PBEsol run on orthorhombic CrTiHfN3 in Imm2, #44, ε_biax = -1% in the (001) plane finished: density of states within about 0.2 eV of the Fermi energy = 0.345 states/eV per atom, spin polarisation of the electronic states near the Fermi level = -17.83 %, maximum site-projected spin moment = 1.883 Bohr magnetons, E_strained − E_unstrained = 3.356 meV per atom, average in-plane stress (σxx + σyy)/2 (tensile > 0) = -5.381 GPa
LDA run on NiAuSi2 in Pmn21 finished: density of states within about 0.2 eV of the Fermi energy = 0.355 states/eV per atom
PBE+D3(BJ) run on hexagonal InVP2I2 in P-6m2, #187, ε_biax = +0.5% in the (0001) plane finished: density of states within about 0.2 eV of the Fermi energy = 0.461 states/eV per atom, E_strained − E_unstrained = 0.461 meV per atom, average in-plane stress (σxx + σyy)/2 (tensile > 0) = 0.644 GPa
PBEsol run on SrMnCoAs2 in I-4m2, -0.8% biaxial strain in the (001) plane (remark: doubtful) finished: density of states within about 0.2 eV of the Fermi energy = 0.774 states/eV per atom, spin polarisation of the electronic states near the Fermi level = -36.21 %, maximum site-projected spin moment = 1.920 Bohr magnetons, E_strained − E_unstrained = 0.570 meV per atom, average in-plane stress (σxx + σyy)/2 (tensile > 0) = -0.545 GPa
LDA run on hexagonal Bi in P6_3/mmc, #194 finished: density of states within about 0.2 eV of the Fermi energy = 0.637 states/eV per atom, average vF = 11.15 10⁵ m/s
PBEsol run on hexagonal HfRuB in P-62m, #189 finished: density of states within about 0.2 eV of the Fermi energy = 0.250 states/eV per atom
LDA run on cubic Fe in Im-3m, #229 finished: density of states within about 0.2 eV of the Fermi energy = 1.036 states/eV per atom, average vF = 4.205 10⁵ m/s, spin polarisation of the electronic states near the Fermi level = 32.24 %, G_Hill = 117.5 GPa, polycrystalline Young's modulus (Hill) = 304.4 GPa, c11 = 353.7 GPa; vs measured: shear modulus 81.6 GPa (293 K, soft), Young's modulus 210 GPa (welded), C11 237 GPa (α, single crystal)
PBEsol run on monoclinic MgSn3O4 in Pm, #6, in the MgZn3O4 lattice finished: density of states within about 0.2 eV of the Fermi energy = 0.104 states/eV per atom
PBE run on AlB2-type NbB2, uniaxial [1-100] strain of +1.5%, laterally clamped finished: density of states within about 0.2 eV of the Fermi energy = 0.343 states/eV per atom, average vF = 8.046 10⁵ m/s, E_strained − E_unstrained = 3.840 meV per atom, longitudinal stress in uniaxial tension (+) or compression (−) = 8.459 GPa
PBEsol run on Y2Re4SiGeC2 in Amm2 finished: density of states within about 0.2 eV of the Fermi energy = 0.469 states/eV per atom
LDA run on hexagonal MoReS2Te2 in P-6m2, #187 finished: density of states within about 0.2 eV of the Fermi energy = 0.429 states/eV per atom
rev-vdW-DF2 run on monoclinic AlB4N3Sb2 in Cm, #8 finished: density of states within about 0.2 eV of the Fermi energy = 0.105 states/eV per atom
PBE run on monoclinic Ag2In2Si in Cm, #8, at 16 gigapascals finished: density of states within about 0.2 eV of the Fermi energy = 0.324 states/eV per atom
r²SCAN run on Cu3Au-type TiPt3, +2.4% (001) biaxial strain, out-of-plane dimension fixed finished: density of states within about 0.2 eV of the Fermi energy = 0.372 states/eV per atom, average vF = 2.740 10⁵ m/s, E_strained − E_unstrained = 28.37 meV per atom, average in-plane stress (σxx + σyy)/2 (tensile > 0) = 12.01 GPa
AM05 run on rhombohedral AgAl in R-3m, #166 finished: density of states within about 0.2 eV of the Fermi energy = 0.336 states/eV per atom, direction-averaged ωp = 8.073 eV, ħω_p,ab = 8.492 eV, ħω_p,c = 7.162 eV, (ρλ)_avg over directions = 8.699 10⁻¹⁶ Ω m², ρ0λ within the basal plane = 7.651 10⁻¹⁶ Ω m²
r²SCAN run on NiAs-type CrTe, ε_biax = -1% in the (0001) plane finished: density of states within about 0.2 eV of the Fermi energy = 0.426 states/eV per atom, average vF = 4.178 10⁵ m/s, spin polarisation of the electronic states near the Fermi level = 42.82 %, maximum site-projected spin moment = 3.787 Bohr magnetons; vs measured: unstrained CrTe (NiAs type, P63/mmc): ordered moment 2.45 μB (for Cr)
optB86b-vdW run on orthorhombic TiVCu2 in Pmm2, #25 finished: density of states within about 0.2 eV of the Fermi energy = 0.776 states/eV per atom, average vF = 3.370 10⁵ m/s
MS2 run on Mn2SeTe in P4/mmm (remark: not the ground state) finished: density of states within about 0.2 eV of the Fermi energy = 0.297 states/eV per atom, average vF = 5.328 10⁵ m/s, spin polarisation of the electronic states near the Fermi level = 15.96 %, maximum site-projected spin moment = 4.327 Bohr magnetons
rVV10 run on hexagonal InBP2 in P-6m2, #187 (remark: doubtful) finished: density of states within about 0.2 eV of the Fermi energy = 0.220 states/eV per atom
PBEsol run on trigonal Cd3MnAs2I2 in P3m1, #156 (remark: doubtful) finished: density of states within about 0.2 eV of the Fermi energy = 0.132 states/eV per atom, spin polarisation of the electronic states near the Fermi level = -45.03 %
TPSS run on cubic Pd in Fm-3m, #225 finished: density of states within about 0.2 eV of the Fermi energy = 2.120 states/eV per atom, average vF = 2.884 10⁵ m/s
WC run on fluorite-type PtAl2 in Fm-3m, #225 finished: density of states within about 0.2 eV of the Fermi energy = 0.390 states/eV per atom, average vF = 9.975 10⁵ m/s
PBEsol run on C11b NbSi2 in I4/mmm finished: density of states within about 0.2 eV of the Fermi energy = 0.315 states/eV per atom
r²SCAN run on monoclinic W2Mo5 in C2/m, #12, -1.5% [001] uniaxial strain finished: density of states within about 0.2 eV of the Fermi energy = 0.511 states/eV per atom
r²SCAN run on tetragonal Sr2HfNbO6 in P4/mmm, #123 finished: density of states within about 0.2 eV of the Fermi energy = 0.227 states/eV per atom
PBE run on tetragonal Li2AgSn2 in I4_1/amd, #141 finished: density of states within about 0.2 eV of the Fermi energy = 0.249 states/eV per atom
AM05 run on monoclinic CoPt3Si4 in Pm, #6, +1.5% (001) biaxial strain, out-of-plane dimension fixed finished: density of states within about 0.2 eV of the Fermi energy = 0.288 states/eV per atom
LDA run on HfAg3 in Pm-3m finished: density of states within about 0.2 eV of the Fermi energy = 1.179 states/eV per atom, average vF = 3.221 10⁵ m/s, G_Hill = 22.26 GPa, polycrystalline Young's modulus (Hill) = 63.35 GPa, c11 = 148.5 GPa, c12 = 130.9 GPa
PBEsol run on hexagonal YPdAl in P-62m finished: density of states within about 0.2 eV of the Fermi energy = 0.701 states/eV per atom
r²SCAN run on hexagonal Sc2Ta2Al3 in P6/mmm, #191, ε_biax = +0.5% in the (0001) plane finished: density of states within about 0.2 eV of the Fermi energy = 0.538 states/eV per atom
r²SCAN run on AgPb3 in Pm-3m finished: density of states within about 0.2 eV of the Fermi energy = 0.568 states/eV per atom
SCAN run on cubic ordered Sn0.5Ge0.5 in F-43m, #216, ε_biax = +3% in the (001) plane finished: density of states within about 0.2 eV of the Fermi energy = 0.056 states/eV per atom, E_strained − E_unstrained = 13.24 meV per atom, average in-plane stress (σxx + σyy)/2 (tensile > 0) = 2.352 GPa